Relaxed structures from a DFT study of Cu on In's site at the P core of the 30° Shockley partial in InP (F-43m)

They can include metastable forms and reference structures, such as a clean host or a free molecule. Learned potentials proposed many of the starting structures, and made any amorphous part.

The defect in the dipole's cell (CuIn287P288), relaxed in r2SCAN:
576
Lattice="22.3452 -20.4671 0.9988 21.172 20.4671 -0.9253 0 0 16.707" pbc="T T T"
P 13.006 9.777 -0.403
P 27.515 9.784 -0.252
In 15.43 10.618 -0.278
In 29.909 10.661 -0.338
P 15.466 13.19 -0.26
P 17.888 6.38 -0.225
P 25.139 6.376 -0.188
In 20.3 7.22 -0.188
In 27.537 7.235 -0.246
P 20.283 9.779 -0.208
In 22.694 10.628 -0.201
P 22.703 13.184 -0.166
In 17.893 14.035 -0.18
In 25.111 14.041 -0.197
P 22.804 2.966 -0.1
In 17.934 3.82 -0.149
In 25.199 3.823 -0.122
P 17.966 16.599 -0.093
P 25.14 16.592 -0.117
In 20.397 17.468 -0.066
In 15.759 0.402 0.038
In 22.925 0.413 0.037
P 18.285 -3.824 0.21
In 20.686 -2.98 0.175
In 27.989 -2.995 0.252
In 13.54 -2.912 0.308
P 30.526 -7.24 0.399
P 32.969 -3.756 0.387
P 13.422 -0.387 0.356
In 11.181 -6.522 0.491
In 32.945 -6.352 0.493
P 11.244 -4.024 0.515
P 8.745 -7.274 0.623
In 6.364 -2.997 0.742
In 35.414 -2.972 0.83
P 6.413 -0.445 0.885
In 4.089 0.463 0.995
P 42.946 -0.438 1.085
In 40.556 0.43 1.14
P 35.647 -0.416 1.234
P 4.418 3 1.242
In 6.891 3.802 1.314
P 6.932 6.372 1.425
In 35.961 3.925 1.502
P 35.976 6.461 1.55
In 9.377 7.181 1.621
P 10.173 -0.534 1.682
P 11.891 2.67 1.734
P 33.547 3.155 1.719
In 31.14 7.302 1.707
P 31.134 9.838 1.732
In 11.795 10.649 1.667
In 14.194 3.749 1.836
P 14.232 6.342 1.761
P 28.76 6.397 1.836
In 16.641 7.202 1.85
P 16.649 9.773 1.82
In 26.31 10.639 1.843
In 28.798 3.847 1.903
P 21.52 6.375 1.907
In 23.925 7.226 1.9
P 23.905 9.781 1.885
In 19.066 10.622 1.878
P 19.092 13.186 1.911
P 26.314 13.189 1.876
In 21.509 14.042 1.931
P 19.174 2.974 1.957
P 26.418 2.969 1.97
In 21.577 3.818 1.977
P 21.571 16.602 2.019
In 23.99 17.469 1.995
P 31.308 -0.454 2.078
P 24.172 -0.444 2.124
Cu 12.213 0.38 2.147
In 19.312 0.421 2.143
In 26.561 0.417 2.096
In 33.545 0.676 2.141
In 21.95 -16.617 2.239
P 16.924 -0.418 2.188
P 19.532 -17.48 2.281
P 22.009 -14.06 2.33
In 24.432 -13.214 2.34
In 21.99 -6.388 2.342
P 21.923 -3.835 2.268
In 17.074 -2.962 2.302
In 24.331 -2.996 2.28
In 17.215 -13.17 2.39
P 24.447 -10.653 2.373
P 17.203 -10.625 2.422
In 19.613 -9.781 2.373
In 26.871 -9.817 2.421
P 26.857 -7.252 2.392
P 19.58 -7.23 2.358
In 14.745 -6.364 2.447
P 14.689 -3.826 2.409
P 29.235 -3.842 2.372
In 31.658 -2.992 2.426
In 29.278 -6.411 2.468
In 9.98 -2.98 2.47
P 31.727 -10.698 2.565
In 12.375 -9.794 2.565
P 12.356 -7.257 2.61
P 34.163 -7.232 2.605
In 7.544 -6.409 2.718
In 36.599 -6.421 2.819
P 7.586 -3.87 2.775
In 7.961 0.38 2.773
P 36.661 -3.85 2.901
In 39.112 -3.019 3.002
P 2.972 -0.439 3.095
In 0.589 0.435 3.147
P 39.363 -0.462 3.218
In 37.003 0.417 3.295
P 8.154 2.906 3.381
P 37.115 2.982 3.552
In 10.647 3.662 3.678
P 10.589 6.278 3.723
In 34.778 7.292 3.658
In 32.34 4.009 3.814
P 32.349 6.524 3.799
In 12.995 7.188 3.822
P 13.006 9.775 3.773
In 29.925 10.671 3.833
P 17.879 6.365 3.948
In 27.546 7.248 3.927
P 27.525 9.798 3.922
In 15.428 10.621 3.897
P 15.457 13.194 3.92
P 15.504 2.959 3.952
P 30.016 2.985 3.984
In 17.914 3.798 4.024
P 25.149 6.38 3.986
In 20.291 7.215 3.987
P 20.284 9.777 3.967
In 22.696 10.633 3.974
P 22.718 13.193 4.009
In 17.884 14.033 4.001
In 25.13 14.059 3.975
P 22.81 2.969 4.072
In 25.203 3.826 4.052
P 17.948 16.596 4.097
P 25.201 16.617 4.056
In 20.375 17.46 4.115
P 27.731 -0.459 4.221
P 13.082 -0.379 4.159
P 20.578 -0.435 4.214
In 15.524 0.398 4.201
In 22.966 0.417 4.206
In 30.091 0.424 4.161
P 23.134 -17.475 4.326
In 25.567 -16.62 4.335
In 18.347 -16.608 4.382
P 25.633 -14.06 4.432
In 20.81 -13.199 4.424
P 23.206 -7.242 4.438
In 18.371 -6.379 4.449
P 18.309 -3.833 4.38
P 25.562 -3.849 4.387
In 20.705 -2.985 4.351
In 27.977 -3.008 4.434
P 18.395 -14.053 4.465
In 28.068 -13.228 4.5
P 28.091 -10.658 4.521
P 20.814 -10.643 4.46
In 16.003 -9.777 4.522
In 23.231 -9.799 4.457
P 15.97 -7.235 4.514
In 25.625 -6.409 4.468
In 13.457 -2.873 4.459
P 13.602 -10.643 4.618
In 30.521 -9.82 4.634
P 30.528 -7.238 4.576
P 32.983 -3.759 4.564
In 32.949 -6.355 4.669
In 11.114 -6.319 4.665
P 11.056 -3.749 4.677
P 8.738 -7.252 4.796
In 6.453 -2.985 4.896
In 35.443 -3.007 4.992
P 6.756 -0.43 4.971
In 4.319 0.424 5.123
P 42.88 -0.445 5.279
In 40.502 0.435 5.349
In 33.547 0.669 5.325
P 35.785 -0.465 5.386
P 4.455 2.98 5.407
In 6.911 3.797 5.449
P 6.939 6.367 5.586
In 35.974 3.924 5.655
P 35.98 6.459 5.732
In 9.379 7.176 5.776
In 11.795 10.649 5.841
P 11.841 2.87 5.916
P 33.569 3.132 5.858
P 14.226 6.35 5.941
In 31.136 7.309 5.909
P 31.131 9.844 5.915
In 14.259 3.774 6.016
P 28.756 6.401 6.013
In 16.646 7.203 6.022
P 16.648 9.772 5.993
In 26.306 10.63 6.018
P 19.178 2.972 6.125
P 26.414 2.969 6.148
In 21.581 3.817 6.148
In 28.793 3.851 6.057
P 21.521 6.373 6.08
In 23.926 7.223 6.072
P 23.901 9.777 6.06
In 19.067 10.62 6.052
P 19.097 13.183 6.084
P 26.302 13.179 6.057
In 21.514 14.042 6.101
P 16.933 -0.429 6.248
P 31.435 -0.409 6.228
P 21.579 16.602 6.184
In 23.996 17.48 6.15
P 24.159 -0.446 6.32
In 19.324 0.419 6.264
In 26.543 0.417 6.304
In 21.939 -16.612 6.42
In 12.162 0.35 6.45
P 19.52 -17.477 6.462
P 22.005 -14.056 6.508
In 24.426 -13.203 6.517
P 24.447 -10.644 6.549
P 19.579 -7.231 6.542
In 21.989 -6.39 6.524
P 14.69 -3.835 6.511
P 21.922 -3.836 6.453
P 29.252 -3.828 6.545
In 17.08 -2.971 6.452
In 24.33 -2.998 6.461
In 17.217 -13.171 6.567
P 17.203 -10.624 6.607
In 19.614 -9.782 6.554
In 26.872 -9.81 6.6
P 26.863 -7.244 6.568
In 14.751 -6.379 6.596
In 29.286 -6.4 6.645
In 31.673 -2.956 6.592
P 31.73 -10.702 6.739
In 12.375 -9.801 6.698
P 12.356 -7.263 6.692
P 34.162 -7.232 6.785
In 7.532 -6.438 6.902
In 9.939 -3.086 6.905
In 36.595 -6.415 7.004
P 7.534 -3.898 6.994
P 36.647 -3.842 7.101
In 39.094 -3.002 7.188
P 3.01 -0.425 7.179
In 7.702 0.426 7.216
In 0.619 0.435 7.266
P 39.283 -0.44 7.425
In 36.907 0.478 7.531
P 8.098 2.952 7.58
P 9.962 -0.619 7.731
P 37.1 3.02 7.74
In 34.767 7.307 7.834
In 10.58 3.714 7.933
P 10.576 6.306 7.908
P 13.006 9.778 7.95
In 32.349 3.917 7.97
P 32.362 6.46 7.968
In 12.995 7.195 8.007
In 29.907 10.655 8.013
P 15.549 2.968 8.138
P 17.89 6.383 8.125
In 27.536 7.233 8.107
P 20.283 9.78 8.145
P 27.513 9.782 8.1
In 15.431 10.619 8.072
P 15.466 13.19 8.093
P 29.997 3.005 8.154
In 17.953 3.826 8.198
In 25.198 3.823 8.23
P 25.138 6.375 8.164
In 20.304 7.222 8.163
In 22.695 10.628 8.152
P 22.702 13.185 8.188
In 17.893 14.035 8.173
In 25.11 14.04 8.154
P 25.136 16.593 8.236
In 30.179 0.469 8.287
P 22.803 2.966 8.251
P 17.966 16.6 8.26
In 20.397 17.468 8.287
P 20.524 -0.43 8.391
P 27.803 -0.442 8.383
In 15.85 0.427 8.376
In 22.924 0.412 8.386
P 23.145 -17.476 8.493
In 25.578 -16.621 8.492
In 20.689 -2.981 8.526
P 13.51 -0.476 8.479
In 18.346 -16.604 8.566
P 25.636 -14.061 8.598
P 18.396 -14.05 8.645
In 20.81 -13.198 8.604
P 20.819 -10.643 8.638
In 23.235 -9.798 8.637
P 23.214 -7.24 8.615
In 18.357 -6.377 8.626
In 25.631 -6.402 8.644
P 18.286 -3.826 8.555
P 25.575 -3.842 8.563
In 13.556 -3.022 8.64
In 27.989 -2.995 8.605
In 28.072 -13.237 8.667
P 28.092 -10.665 8.695
In 15.986 -9.772 8.699
P 15.948 -7.223 8.693
P 32.969 -3.757 8.741
P 13.575 -10.615 8.795
In 30.521 -9.825 8.808
P 30.526 -7.242 8.753
In 11.181 -6.55 8.835
In 32.945 -6.353 8.846
P 11.229 -4.042 8.846
P 8.74 -7.278 8.973
In 6.359 -3.003 9.088
In 35.414 -2.972 9.183
P 6.402 -0.443 9.222
In 4.072 0.464 9.341
P 42.947 -0.437 9.437
In 40.557 0.43 9.493
P 35.646 -0.416 9.588
P 4.415 3 9.596
In 6.879 3.818 9.659
P 6.925 6.38 9.777
In 35.961 3.926 9.856
P 35.976 6.462 9.904
P 9.982 -0.637 9.978
In 9.37 7.182 9.974
In 11.795 10.648 10.021
P 11.891 2.917 10.083
P 33.547 3.155 10.073
P 14.241 6.374 10.118
In 31.14 7.301 10.06
P 31.133 9.838 10.085
In 14.301 3.809 10.198
P 28.759 6.397 10.189
In 16.662 7.218 10.204
P 16.652 9.783 10.174
P 23.904 9.78 10.238
In 19.071 10.627 10.231
In 26.309 10.635 10.197
P 26.309 13.186 10.229
P 19.179 2.974 10.311
P 26.417 2.969 10.323
In 21.584 3.819 10.33
In 28.798 3.846 10.256
P 21.521 6.376 10.261
In 23.927 7.225 10.254
P 19.093 13.19 10.265
In 21.51 14.043 10.284
P 31.308 -0.454 10.432
In 26.56 0.417 10.449
P 21.57 16.603 10.373
In 23.988 17.47 10.35
P 16.943 -0.424 10.538
P 24.17 -0.444 10.475
In 12.255 0.403 10.501
In 19.338 0.423 10.493
In 33.544 0.676 10.496
P 19.532 -17.48 10.635
In 21.95 -16.617 10.593
P 21.924 -3.835 10.62
In 24.332 -2.996 10.633
P 22.009 -14.06 10.684
In 17.214 -13.169 10.743
In 24.432 -13.214 10.693
P 24.446 -10.653 10.726
In 19.614 -9.782 10.726
P 26.857 -7.251 10.745
P 19.58 -7.231 10.71
In 21.991 -6.389 10.695
P 29.235 -3.843 10.725
In 17.095 -2.974 10.653
P 17.202 -10.623 10.776
In 26.87 -9.816 10.775
In 14.752 -6.387 10.801
In 29.278 -6.412 10.822
P 14.704 -3.839 10.764
In 9.975 -3.094 10.835
In 31.658 -2.992 10.78
P 31.727 -10.7 10.92
In 12.376 -9.798 10.918
P 12.356 -7.258 10.964
P 34.163 -7.233 10.959
In 7.539 -6.427 11.072
P 7.566 -3.882 11.13
In 36.598 -6.421 11.172
In 7.838 0.423 11.157
P 36.661 -3.85 11.255
In 39.112 -3.019 11.355
P 2.973 -0.437 11.449
In 0.588 0.435 11.501
P 39.364 -0.462 11.571
In 37.003 0.417 11.649
P 8.145 2.924 11.736
P 37.115 2.982 11.906
In 34.778 7.293 12.012
In 10.615 3.7 12.134
P 10.585 6.295 12.087
P 13.005 9.776 12.129
In 32.34 4.01 12.167
P 32.348 6.525 12.153
In 13.001 7.193 12.194
In 29.927 10.669 12.188
P 15.521 2.966 12.328
P 30.015 2.986 12.337
P 17.883 6.371 12.306
P 25.15 6.381 12.34
In 20.297 7.219 12.343
In 27.547 7.248 12.281
P 20.285 9.78 12.322
P 27.526 9.798 12.276
In 15.428 10.623 12.254
In 22.698 10.634 12.329
P 15.457 13.195 12.274
In 25.13 14.057 12.332
P 22.811 2.97 12.428
In 17.94 3.809 12.385
In 25.204 3.826 12.406
P 22.718 13.194 12.363
In 17.884 14.033 12.356
P 25.198 16.616 12.41
In 30.09 0.424 12.515
P 17.948 16.596 12.451
In 20.375 17.461 12.47
P 27.73 -0.458 12.574
P 20.58 -0.434 12.574
In 15.647 0.416 12.595
In 22.969 0.418 12.56
P 23.134 -17.475 12.68
In 18.346 -16.608 12.735
In 25.565 -16.619 12.692
P 18.315 -3.835 12.736
P 25.562 -3.849 12.741
In 20.711 -2.985 12.705
P 13.213 -0.421 12.747
P 18.395 -14.052 12.819
P 25.632 -14.06 12.786
In 20.81 -13.199 12.778
P 20.814 -10.642 12.814
In 23.231 -9.799 12.811
P 23.206 -7.241 12.792
In 18.373 -6.384 12.803
In 25.624 -6.408 12.822
In 13.478 -2.964 12.838
In 27.976 -3.007 12.787
In 28.064 -13.225 12.86
P 28.09 -10.657 12.875
In 16.003 -9.777 12.878
P 15.97 -7.233 12.877
P 30.528 -7.239 12.93
P 32.982 -3.759 12.918
P 13.602 -10.641 12.974
In 30.521 -9.822 12.991
In 32.949 -6.355 13.023
In 11.118 -6.333 13.029
P 11.058 -3.753 13.053
P 8.738 -7.253 13.151
In 6.45 -2.993 13.264
In 35.443 -3.007 13.346
P 6.746 -0.437 13.356
In 4.306 0.423 13.489
P 42.881 -0.445 13.634
P 35.785 -0.465 13.739
In 40.503 0.435 13.702
In 33.547 0.669 13.676
P 4.454 2.98 13.762
In 6.907 3.797 13.834
P 6.938 6.368 13.942
In 35.974 3.924 14.008
P 35.98 6.459 14.086
P 33.568 3.132 14.211
In 9.378 7.176 14.157
In 11.795 10.65 14.2
P 11.839 2.869 14.308
P 14.226 6.349 14.303
In 31.136 7.311 14.263
P 16.648 9.772 14.348
P 31.132 9.845 14.27
In 14.261 3.772 14.402
In 28.793 3.851 14.411
P 21.522 6.375 14.436
P 28.756 6.401 14.367
In 16.646 7.203 14.383
In 23.927 7.224 14.427
P 23.902 9.778 14.414
In 19.067 10.62 14.408
In 26.307 10.63 14.373
P 19.097 13.183 14.438
P 26.303 13.179 14.412
P 19.182 2.975 14.489
P 26.414 2.969 14.502
In 21.585 3.819 14.506
In 21.514 14.042 14.457
P 21.579 16.602 14.538
In 23.996 17.479 14.509
P 16.952 -0.433 14.647
P 31.435 -0.409 14.581
In 19.338 0.423 14.634
P 24.159 -0.445 14.675
In 26.543 0.418 14.658
P 19.519 -17.477 14.815
In 21.939 -16.612 14.775
P 21.922 -3.836 14.809
In 17.085 -2.979 14.809
In 24.33 -2.997 14.816
P 22.004 -14.055 14.861
In 17.217 -13.17 14.921
In 24.426 -13.203 14.873
P 24.446 -10.644 14.902
In 19.614 -9.781 14.909
P 19.579 -7.23 14.898
P 26.863 -7.244 14.922
In 21.989 -6.39 14.878
P 14.695 -3.831 14.908
P 29.252 -3.828 14.898
In 31.673 -2.956 14.945
P 17.203 -10.624 14.962
In 26.872 -9.81 14.956
In 14.751 -6.375 14.965
In 29.286 -6.4 14.998
In 12.144 0.386 15.017
P 31.729 -10.703 15.095
In 12.375 -9.798 15.055
P 12.358 -7.26 15.057
P 34.161 -7.232 15.138
In 7.534 -6.439 15.262
In 9.94 -3.069 15.3
In 36.595 -6.416 15.359
P 7.539 -3.901 15.353
P 36.647 -3.842 15.454
In 39.094 -3.002 15.542
P 3.009 -0.427 15.543
In 0.619 0.435 15.622
In 7.712 0.44 15.6
P 39.283 -0.44 15.778
In 36.907 0.478 15.884
P 8.122 2.962 15.938
P 9.945 -0.621 16.139
P 37.1 3.02 16.093
In 34.767 7.307 16.187
In 32.349 3.917 16.323
P 10.579 6.29 16.268
P 32.362 6.46 16.322
In 10.631 3.684 16.404
In 12.99 7.193 16.375
P 15.54 2.96 16.505
P 29.998 3.005 16.508
In 30.18 0.469 16.64
P 27.803 -0.442 16.737
P 23.144 -17.476 16.846
P 20.528 -0.43 16.758
In 18.346 -16.605 16.919
In 25.577 -16.622 16.852
P 25.575 -3.842 16.917
P 18.396 -14.05 16.998
P 25.637 -14.062 16.952
In 20.81 -13.198 16.958
In 28.075 -13.24 17.029
P 28.093 -10.667 17.049
P 20.819 -10.642 16.992
In 23.235 -9.797 16.991
P 23.214 -7.24 16.969
In 18.356 -6.373 16.982
In 25.631 -6.402 16.998
In 15.986 -9.771 17.055
P 15.95 -7.223 17.055
P 13.575 -10.615 17.15
In 30.521 -9.824 17.164
